Q: What does HISS give for substitutional tin (Sn_Ga) near the interface in an amorphous SiO₂-on-InGaZnO₄ stack, both layers amorphous (in the amorphous InGaZnO₄, 2.6 Å away from interface 1) (remark: one site in one model; shallow levels aren't counted)?
A: The q for E_VBM ≤ EF ≤ E_CBM in a-InGaZnO₄ is 1 e.

Task: estimate the HISS result for V_O near the a-Al₂O₃/a-InGaZnO₄ interface (a-Al₂O₃ side, 2.0 Å from interface 2, site with 2 Al nearest neighbors) (remark: one site in one model; shallow levels aren't counted; a lower structure may be missing).
Answer: q for E_VBM ≤ EF ≤ E_CBM in a-InGaZnO₄ 2 e